Simulation summary

Al2TaTi3N2 in P-6m2 by r2SCAN → near-Fermi-level density of states (DOS, window half-width ≈ 0.4 eV) 0.418 states/eV per atom
Al2TaHf3C2 in P-6m2 by v2-sregTM → near-Fermi-level density of states (DOS, window half-width ≈ 0.4 eV) 0.311 states/eV per atom
Ta2MoWN2 in P21/m by PBEsol → near-Fermi-level density of states (DOS, window half-width ≈ 0.4 eV) 0.270 states/eV per atom
Mo14NbCu in Cmmm by LDA → near-Fermi-level density of states (DOS, window half-width ≈ 0.4 eV) 0.696 states/eV per atom
V3NbSe6Te2 in P3m1, on the lattice of NbZr3Se6Te2 by rev-vdW-DF2 → near-Fermi-level density of states (DOS, window half-width ≈ 0.4 eV) 0.676 states/eV per atom, spin polarization near the Fermi level 8.38 %, highest spin magnetic moment among all atomic sites 1.221 μB
Sn3Pt2IrRu3Ti3 in Imm2, +0.75% uniaxial strain along [100] by PBEsol (remark: doubtful: the average over energy may be far from the value at the Fermi level itself, and can even change the other way) → near-Fermi-level density of states (DOS, window half-width ≈ 0.4 eV) 0.395 states/eV per atom
Sn2AgNiPd4 in P4/nmm by r2SCAN → near-Fermi-level density of states (DOS, window half-width ≈ 0.4 eV) 0.535 states/eV per atom
MoTa2W6Nb3 in Immm, at 3 GPa by optB86b-vdW → near-Fermi-level density of states (DOS, window half-width ≈ 0.4 eV) 0.572 states/eV per atom
GaP5 in Cc, at 6 GPa by SOGGA → near-Fermi-level density of states (DOS, window half-width ≈ 0.4 eV) 0.254 states/eV per atom
HfRuGe in Pnma, -0.5% biaxial strain in the (100) plane by r²SCAN+SOC → near-Fermi-level density of states (DOS, window half-width ≈ 0.4 eV) 0.358 states/eV per atom
Cd7S5SeTe in R3m, at 1.5 GPa by PBEsol → near-Fermi-level density of states (DOS, window half-width ≈ 0.4 eV) 0.134 states/eV per atom
GaMo3C2 in P6_3/mmc by LDA → near-Fermi-level density of states (DOS, window half-width ≈ 0.4 eV) 0.687 states/eV per atom
TaMo3S7Te in P3m1, +2.25% shear strain between [11-20] and [1-100] by rev-vdW-DF2 → near-Fermi-level density of states (DOS, window half-width ≈ 0.4 eV) 0.258 states/eV per atom, strain energy 2.257 meV/atom, stress in shear 1.663 GPa
BiPTe in Pnma by r2SCAN → near-Fermi-level density of states (DOS, window half-width ≈ 0.4 eV) 0.165 states/eV per atom, Voigt–Reuss–Hill shear modulus 17.95 GPa, polycrystalline Young's modulus (Hill) 42.40 GPa, VRH Poisson's ratio 0.181, polycrystalline longitudinal elastic wave velocity vl 2.601 km/s, vt (polycrystal) 1.623 km/s
SnCd5S2Se4 in C2/m by LDA → near-Fermi-level density of states (DOS, window half-width ≈ 0.4 eV) 0.095 states/eV per atom
Al2CuNiRu2 in P4mm, at 5 GPa by LDA → near-Fermi-level density of states (DOS, window half-width ≈ 0.4 eV) 0.830 states/eV per atom
Ta3Hf2Cr3C8 in P2/m, +1.5% uniaxial strain along [001] by HISS → near-Fermi-level density of states (DOS, window half-width ≈ 0.4 eV) 0.144 states/eV per atom, spin polarization near the Fermi level 31.09 %, highest spin magnetic moment among all atomic sites 2.564 μB
ordered GeS0.25Se1.5Te0.25 in P3m1, on the lattice of Pt4SSe6Te by r²SCAN+D3(BJ) → near-Fermi-level density of states (DOS, window half-width ≈ 0.4 eV) 0.381 states/eV per atom, single-crystal elastic constant C11 94.15 GPa, single-crystal elastic constant C12 49.28 GPa, single-crystal elastic constant C13 68.27 GPa, single-crystal elastic constant C33 42.65 GPa, single-crystal elastic constant C44 7.22 GPa
GaCdPd10As2 in Pmmm, +0.5% biaxial strain in the (100) plane by PBEsol → near-Fermi-level density of states (DOS, window half-width ≈ 0.4 eV) 0.333 states/eV per atom, strain energy 0.434 meV/atom, direction-averaged in-plane stress σip (positive for tension) 0.940 GPa
Pd6Co2FeMn in P2_1/m by PBEsol → near-Fermi-level density of states (DOS, window half-width ≈ 0.4 eV) 0.913 states/eV per atom, spin polarization near the Fermi level -54.46 %, highest spin magnetic moment among all atomic sites 3.825 μB
Sn2V in Fddd by r2SCAN → near-Fermi-level density of states (DOS, window half-width ≈ 0.4 eV) 0.644 states/eV per atom, Voigt–Reuss–Hill shear modulus 55.89 GPa, polycrystalline Young's modulus (Hill) 142.1 GPa, VRH Poisson's ratio 0.271, polycrystalline longitudinal elastic wave velocity vl 4.735 km/s, vt (polycrystal) 2.655 km/s
Y2LaCaTe4 in P2/m by HSE06 → near-Fermi-level density of states (DOS, window half-width ≈ 0.4 eV) 0.445 states/eV per atom
Pd6Te5S in R32 by MS1 → near-Fermi-level density of states (DOS, window half-width ≈ 0.4 eV) 0.499 states/eV per atom
Al4FeMnMo6C4 in Cm, +2.4% uniaxial strain along [010] by r2SCAN → near-Fermi-level density of states (DOS, window half-width ≈ 0.4 eV) 0.455 states/eV per atom, spin polarization near the Fermi level -17.89 %, highest spin magnetic moment among all atomic sites 2.277 μB, strain energy 6.039 meV/atom, longitudinal stress in uniaxial tension (+) or compression (−) 6.149 GPa